DFT results

With r2SCAN+rVV10 with HSE06 band edges, we obtain for a BaZnOS(010)/GaSb(100) stack a valence offset (film less substrate) of -2.69 eV and a conduction offset (film less substrate) of 0.07 eV. With r2SCAN+rVV10 with HSE06 band edges, we obtain for In(101) bonded to YTaO<sub>4</sub>(−111) an electron barrier of 1.52 eV. With r2SCAN+rVV10, we obtain for a Co<sub>2</sub>FeAl(110)/TiNiSn(110) stack a shortest distance across of 2.44 Å and an interface dipole of 0.31 eV. Calculations on a BAs(110)/cubic CdSe(110) stack with r2SCAN+rVV10 yield a work of separation of 0.76 J/m², a shortest distance across of 2.08 Å and an interface dipole of 0.50 eV.